We ran ωB97M-V//ωB97X-D3(BJ) on the gas-phase dissociative electron attachment e⁻ + IrCp(CO)(py) → Ir(CO)(py)⁻ + Cp (py: pyridine) (remark: not checked against measurements; a ground state's spin is unsure; spin-contaminated) and found that its thermochemical reaction threshold ΔE(0 K) is 2.28 eV.
When C on S's site beside a vacancy of S across the layer in free-standing monolayer 2H-WS$_2$ is calculated with rev-vdW-DF2 (remark: a lower bound, as the guest's own compounds aren't counted; not checked against measurements), the E$_{form}$ (neutral), W-rich, C from graphite is 3.03 eV and the E$_{form}$ (neutral), S-rich, C from graphite is 5.52 eV.
We ran PBE0-D3(BJ)//ωB97X-D3(BJ) on gas-phase ligand exchange between ZrF$_4$ and Al(CH$_3$)$_2$Cl to form ZrClF$_3$ and Al(CH$_3$)$_2$F (remark: not checked against measurements) and found that its heat of reaction ΔH at 298 K is 1.1 kJ/mol.
We ran a mean-field microkinetic model on rev-vdW-DF2 (worse than guessing on published processes) on thermal ALD of WSi$_2$ on the Si-terminated (112) face of WSi$_2$ in its tetragonal structure (WO$_2$Cl$_2$ pulse then Si$_2$H$_6$ pulse) (doses: 10 Pa for 2 s then 100 Pa for 10 s, with 5 s purges) (remark: this model missed its lab check; some by-products' volatility is assumed; saturation is unsure, as dense layers rebuild the surface; no growth of WSi2, with solid SiO2 favoured; that may be false, as this functional puts deposition too far uphill) and found that its net growth per cycle (GPC) of Si at 300 °C is 0.00 atoms/nm², its net growth per cycle (GPC) of W at 300 °C is 0.00 atoms/nm², its net growth per cycle (GPC) of Si at 400 °C is 0.00 atoms/nm² and its net growth per cycle (GPC) of W at 400 °C is 0.00 atoms/nm².
When the gas-phase DEA reaction HfCl$_3$(NiPr$_2$) + e⁻ → HfCl$_2$(NiPr$_2$) + Cl⁻ is calculated with r²SCAN-D4//ωB97X-D3(BJ) (remark: not checked against measurements), the thermochemical reaction threshold ΔE(0 K) is 1.81 eV.
When Os lattice sites left vacant at random in Os$_2$Al$_3$ in I4/mmm, no. 139 (Os-site fraction 15%, overall site fraction 6.0/100) is calculated with r²SCAN on PBEsol geometries, the approximate Al share of the projected DOS at the Fermi level is 12 % and the approximate Os share of the projected DOS at the Fermi level is 88 %.
We ran r²SCAN on a Ga atom (bonded to 4 O; 2.01 Å from the defect) at an O vacancy (charge +2; the missing O was bonded to 3 Ga; nearest metals Ga at 1.9 Å, Ga at 2.0 Å, Ga at 2.1 Å, Ga at 2.7 Å and Ga at 2.9 Å) in glassy Ga$_2$O$_3$ (remark: not checked against measurements; a learned potential made the glass; without the cell's charged background, about 0.2 eV higher per unit of positive charge; with the core hole its sign may differ) and found that its Ga 1s binding energy shift without final-state effects, relative to the Ga average in the defect-free film is 0.67 eV and its initial-state gallium 1s core-electron binding energy minus that of the same atom without the defect is 0.39 eV.
We ran RPBE on rescaled r²SCAN geometries on an isolated [100] nanowire with a diameter of 1.06 nm, made of columbium in Im$\bar{3}$m, no. 229 (16 atoms/cell, 300 K, I ∥ wire axis) (remark: not checked against measurements; the k-mesh may miscount a channel; run without spin, though it may be magnetic) and found that its ballistic conductance at E − E$_F$ = -0.2 eV is 11.0 G₀, its ballistic conductance at E − E$_F$ = -0.1 eV is 10.1 G₀, its ballistic conductance at E − E$_F$ = +0.1 eV is 13.2 G₀ and its ballistic conductance at E − E$_F$ = +0.2 eV is 17.5 G₀.
We ran r²SCAN+rVV10 on bis(cyclopentadienyl)cobalt adsorbed on a full inhibitor layer of aniline (bound by aniline → C6H6N* + ½ H2; 2.0 per nm²) on bare (0001) face of cobalt (slab cell with a surface area of 1.47 nm²) (remark: the inhibitors move aside, over an unknown barrier) and found that its shortest hydrogen–cobalt distance, from the molecule to the surface is 2.74 Å, its height of the precursor's Co relative to the undisturbed layer's topmost non-H atom is 2.8 Å and its Bader net charge of the adsorbate is 0.06 e.
When interstitial H in amorphous In-Zn-O with an In/Zn atomic ratio of 2/1 (S1 (168-atom structural model)) is calculated with r²SCAN (remark: a learned potential made the glass; not checked against measurements; the RPA puts such levels lower in energy), the (+1/-1) transition level below the conduction band minimum (most stable site for each charge state, hydride only for charge -1) is -1.37 eV and the E$_c$ − E(+1/-1), lowest-energy site for each charge state is -0.73 eV.
We ran r²SCAN + SOC on tungsten diarsenide in C2/m, no. 12 (r2SCAN-relaxed structure, b < c < a) and found that its average Fermi velocity is 4.25 ×10⁵ m/s.
We ran ωB97M-V//ωB97X-D3(BJ) on gaseous WF2Cl4 (name: tetrachlorodifluorotungsten) and found that its weight of Cl-centered 3p orbitals in the vertical-ionization hole orbital is 100 % and its rms radius of the hole orbital for vertical ionization is 2.3 Å.
We ran r²SCAN ΔSCF on r²SCAN+rVV10 geometries on an N atom (in C6H18HfN3; bonded to 2 C and Hf, and to Hf of the surface; one of 2 alike) of the adsorbed product of the step O-H* + HfCp(NMe2)3 → O-Hf(NMe2)3* + CpH on ($\bar{1}$11)-oriented monoclinic HfO$_2$ after surface hydroxylation (2.3 × 10¹⁴ terminal and 2.3 × 10¹⁴ bridging OH groups/cm²) (adsorbate coverage of 0.76 per nm²) (remark: its lab check passed, but had no case like this; the product may have lower forms) and found that its N 1s core-level binding energy (CLBE, from the surface's pre-adsorption vacuum level, aligned to one measured peak) is 403.09 eV.
We ran r²SCAN on Al$_{0.75}$Sc$_{0.25}$N (wurtzite), Ca content 2.08% and Si content 2.08% of cation sites (unstressed single-domain crystal, disorder represented by a single Al$_{34}$Sc$_{12}$SiCaN$_{48}$ quasirandom cell) (remark: the same calculation in r2SCAN+rVV10 missed its lab check) and found that its d33 is 13.1 pm/V, its d31 is -5.0 pm/V, its d15 is -2.9 pm/V and its d$_{33}$,f of a substrate-clamped film along the c axis is 8.22 pm/V.
We ran rev-vdW-DF2 on the reaction AlH(Cp)* → AlH* + (Cp)* on Al/Co-terminated CoAl(110) and found that its Al-C separation at the saddle point for the dissociating bond is 2.93 Å, its imaginary frequency of the transition state (magnitude, rigid slab) is 106 cm^-1, its total net Bader charge of the adsorbed species in the TS geometry is -0.26 e and its ΔZPE‡ (forward) is -0.02 eV.
When an O atom (bonded to 2 In and 1 Ga; 3.49 Å from the defect) at an O vacancy (charge 0; the missing O was bonded to 2 In and 1 Ga; nearest metals In at 1.7 Å, In at 1.8 Å, Ga at 2.2 Å, Ga at 2.9 Å and In at 3.4 Å) in low-density a-InGaZnO$_4$ (ρ = 5.24 g/cm³) is calculated with LAK on r²SCAN geometries (remark: such values missed their lab check; a learned potential made the glass), the NQCC C_Q for ¹⁷O is 4.54 MHz.
We ran harmonic transition-state theory on optB88-vdW//rev-vdW-DF2 on the dissociation of SiClN(C(CH$_3$)(NCH$_3$))(CH$_3$)* into SiN(C(CH$_3$)(NCH$_3$))(CH$_3$)* and Cl* on Ni/Si-terminated NiSi(111) (remark: the same calculation in rev-vdW-DF2 missed its lab check on barriers; the surface itself rearranges) and found that its log10 of the forward rate coefficient in s⁻¹ at 200 °C is 11.1, its log10 of the forward rate coefficient in s⁻¹ at 300 °C is 11.5, its log10 of the forward rate coefficient in s⁻¹ at 400 °C is 11.8 and its 300 °C reverse rate constant per site at unit coverages, log10(k/s⁻¹) is 3.8.
When NH$_2$ adsorbed on Rh(111) with an C precoverage of 4.0 nm⁻² (lateral cell area: 1.01 nm²) is calculated with optB88-vdW//rev-vdW-DF2 (remark: the same calculation in rev-vdW-DF2 missed its lab check on clean surfaces), the ΔE$_{form}$ (ref. NH$_3$(g) and H$_2$(g)) is -0.32 eV and the adsorption energy difference from the bare surface (positive if weaker) is 0.16 eV.
We ran r²SCAN on a boron atom occupying a zinc lattice site in ZnSe and found that its Bader charge of the B atom in charge state +1 is 0.77 e.
When the titanium disilicide(010) surface in Fddd, no. 70 (C54 structure, axes b < a < c, 16.7 Å slab, relaxed in the 1×1 cell, cut between atomic planes 1.20 Å apart, with Ti and Si outermost on both sides, for the outermost Ti atom) is calculated with r²SCAN, the outward relaxation relative to the bulk-terminated position is -0.04 Å, the lateral atomic relaxation from the bulk-truncated position is 0.00 Å, the Bader charge is 1.15 e and the d$_{min}$(Ti-Si) is 2.444 Å.
We ran HSE06 on H interstitial in amorphous In-Ga-Zn-O (In:Ga:Zn = 2:2:1) (mean over 4 sites in a 1 In + 1 Ga environment) (remark: a learned potential made the glass; not checked against measurements; in r2SCAN it would probably ionise first at some sites) and found that its min. hopping barrier (single hop), H moving among metals, charge state -1 is 0.52 eV.
When GaN (wurtzite), Ca content 8.33% and Zr content 8.33% of cation sites ((0001) film, biaxial strain ε = 0%, one quasi-random cation arrangement in a Ga$_{40}$Ca$_4$Zr$_4$N$_{48}$ cell) is calculated with PBEsol (remark: not checked against measurements), the cell parameter a is 3.269 Å and the lattice constant c is 5.232 Å.
We ran transition-state theory on HSE06-D3(BJ)//r²SCAN+rVV10 (no better than guessing on published processes) on the initial uptake of methylsilane with no inhibitor on bare Si(100), with buckled dimers (p(2×2)) versus dried amorphous SiO2, with strained, exposed Si and 1.4 free OH per nm² (at 10 Pa precursor) (remark: r2SCAN+rVV10 missed its lab check on sticking probabilities; first steps on ideal surfaces, not a film's selectivity; one patch of a glass that a learned potential made; the limits are for a further step that takes 1 s or no time; the slab has a lower form; this approach missed its lab check on selectivity; uptake on bare Si may be too low) and found that its lower bound on log10 S at 500 °C (S being the uptake rate on bare Si divided by that on dried SiO$_2$) is 2.3, its lower bound on log10 S at 600 °C (S being the uptake rate on bare Si divided by that on dried SiO$_2$) is 1.2, its upper limit of log10 uptake-rate selectivity for bare Si over dried SiO$_2$ at 500 °C is 4.3 and its upper limit of log10 uptake-rate selectivity for bare Si over dried SiO$_2$ at 600 °C is 5.5.
We ran a collision-limit estimate on CCSD(T)//PBE0-D3(BJ) on the gas-phase reaction Zr(NMe2)3(dmp) → Zr(NMe2)3 + dmp (dmp: 3-dimethylaminopropyl) (remark: not checked against measurements) and found that its log10 of an upper bound on the high-pressure rate constant in s⁻¹ at 200 °C is -16.5, its log10 of an upper bound on the high-pressure rate constant in s⁻¹ at 300 °C is -9.8 and its log10 of an upper bound on the high-pressure rate constant in s⁻¹ at 400 °C is -5.2.
We ran ωB97X-D3(BJ) on gaseous InH(NMe2)⁺ (singlet, cation of: (dimethylamido)hydridoindium) and found that its Hirshfeld charge q(In) is 0.96 e, its Hirshfeld charge on the terminal H atom bonded to the central In is -0.01 e and its net charge on the dimethylamino ligand from Hirshfeld population analysis is 0.05 e.
When a lone Ru adatom on Ti-terminated TiN(111) with nothing else adsorbed is calculated with rev-vdW-DF2 (remark: the same calculation in r2SCAN+rVV10 missed its lab check on metal adatoms; the program warned about an electronic state), the ΔE$_{ads}$ from the free atom (negative = exothermic) is -7.025 eV.
When an N dangling bond (backed by two Si and one Al) with Se in place of the N near the interface of Si3N4 on the polar faces of Al0.25Ga0.75N (1.1 Å into the amorphous Si3N4 from interface 1, the metal face, (0001), of Al0.25Ga0.75N against Si3N4) is calculated with HISS (remark: one site in one model; not checked against measurements), the passivation reaction energy (negative if exothermic) exchanging atoms with trigonal Se and N2 molecules (Fermi level at mid-gap of Al0.25Ga0.75N) is 0.51 eV.
When the reaction O-H* + MoOF4 → O-MoF4(OH)* on methylated amorphous SiO2 (a model of SiOCH), with 2.8 Si-CH3 and 1.4 OH per nm² (1.45 nm² cell, gas at 10 Pa) is calculated with transition-state theory on HSE06-D3(BJ)//r²SCAN+rVV10 (remark: r2SCAN+rVV10 missed its lab check on sticking probabilities; a higher saddle may lie on the way; an unconfirmed saddle; one patch of a glass that a learned potential made; the product can fall back, so it assumes a further step that takes 1 s; the slab may have a lower form; with estimated vibrations), the log10 of net reaction events per site per second at 150 °C, disregarding competing reactions is -10.8, the log10 of net reaction events per site per second at 250 °C, disregarding competing reactions is -11.4, the log10 of net reaction events per site per second at 350 °C, disregarding competing reactions is -11.7 and the log10 of net reaction events per site per second at 450 °C, disregarding competing reactions is -12.0.
We ran PBEsol (partly with r²SCAN force constants) + T-matrix and Boltzmann transport on aluminum-site antimony (Sb$_\text{Al}$) in cubic aluminum monophosphide (charge state +2, free-carrier scattering neglected, defect concentration 1 × 10²⁰ cm⁻³) (remark: the same calculation in r2SCAN missed its lab check on dopants that give free carriers; the defect's scattering is probably a little low) and found that its lattice thermal conductivity suppression (1 − κ$_L$/κ$_L$,0) at room temperature is 56 % and its added lattice thermal resistivity Δ(1/κ$_L$) at room temperature is 16 m K/kW.
We ran HSE06 on r²SCAN+rVV10 geometries on an unsupported (110) nanosheet comprising 8 cationic layers of m-Hf$_{0.5}$Zr$_{0.5}$O$_2$ (P21/c) (Hf and Zr ordered on alternating planes, unpassivated) (remark: not checked against measurements; the k-mesh can miss a band edge) and found that its χ (from bulk CBM, face with higher E$_{vac}$) is 1.39 eV and its χ (bulk CBM, lower-E$_{vac}$ side) is 1.37 eV.
When the reaction HCl(g) → Cl(surface) + 1/2 H2(g) on RuAl (110) surface, bare before adsorption, with 4.0 × 10¹⁴ Cl atoms/cm² adsorbed (A = 1.00 nm² per surface cell) is calculated with r²SCAN+rVV10 (remark: this method missed its lab check; r2SCAN+rVV10's magnetism here may be an artefact), the mean energy change of the reaction on going from zero to this coverage is -1.60 eV.
We ran r²SCAN+rVV10 + SOC on free-standing MoSi$_2$N$_4$ monolayer with Cr at the Mo site (remark: such values missed their lab check) and found that its (−/0) level relative to the valence band maximum is 1.92 eV, its (−/0) level's depth below the conduction band minimum is -0.02 eV and its CTL (0/-1) w.r.t. vacuum is -3.55 eV.